As measured, CuBr (F-43m) has a = 5.691 Å (sphalerite, 298 K). With r2SCAN0, we obtain for gamma-CuBr a lattice constant a of 5.692 Å.